Computed values

DFT (LDA) run on Y3CuIn2Al3 (P-62m, no. 189) finished: volume = 20.5 Å³/atom
MACE-MPA-0 (machine-learned potential) run on RbK2NaBr4 (P2/m), +1.5% biaxial strain in the (001) plane finished: volume = 37.1 Å³/atom